compound & space group & method & DOS near EF (about ±0.4 eV) [states/eV per atom] \\
\hline
TaNb3Pt8 & Immm, orthorhombic & TM & 0.458 \\